Calculated properties

Zn2FeV3O11 (space group P-1)
functional: r2SCAN+U
shear modulus of elasticity: 40.0 GPa
elastic modulus: 109 GPa
Poisson's ratio: 0.36
density: 4.14 g cm⁻³
bulk modulus (K): 132 GPa
AU: 0.31